Crystal	Symmetry	Functional	Result
Cs3 H1 Te1	Pm3̄m	PBE+D3(BJ)	highest zone-centre vibration of the computed cell 759.3 cm⁻¹
Y2Sc2AlGaN6	C2	PET-OMat-S+D3(BJ) (machine-learned potential)	highest zone-centre vibration of the computed cell 644.2 cm⁻¹
Cu3TaSe4	P-43m	DFT-PBEsol	highest zone-centre vibration of the computed cell 279.1 cm⁻¹
Cs3 I9 Pb2 Sn1	P3̄m1	SevenNet-0 (machine-learned potential)	highest zone-centre vibration of the computed cell 113.2 cm⁻¹
Ca1 O1 Pb1 Sr2	P4/mmm	PBE+D3(BJ)	highest zone-centre vibration of the computed cell 274.6 cm⁻¹
Cd1 Mg3 O4	Pm3̄m	DFT-PBEsol	highest zone-centre vibration of the computed cell 567.9 cm⁻¹; energy of mixing from CdO and MgO in the Fm-3m structure 125.9 meV/atom
Ca2 H6 Os1	Fm3̄m	PW91	highest zone-centre vibration of the computed cell 1928 cm⁻¹
Si	-	DFT-PBE	highest zone-centre vibration of the computed cell 502.4 cm⁻¹